r2SCAN+rVV10 run on AlSb(100) covered by Fe4N(100), coincidence cell 2 finished: minimum distance across the interface d_min = 2.42 Å, interface dipole Δ = -0.539 eV
r2SCAN+rVV10 run on SrTiO3(100) covered by TiN(100), coincidence cell 2 (remark: this method failed a lab check: work of separation) finished: work of separation = 1.51 J m⁻²